[r²SCAN] Zr_Al at the Σ3 (111)[1-10] STGB in CsCl-type IrAl, solute on the roomiest Al site, 0.62 nm² of boundary per solute atom (remark: not checked against measurements): bulk-to-segregation-site energy difference for the solute, substitutional in bulk IrAl as reference (negative = exothermic segregation) = -2.49 eV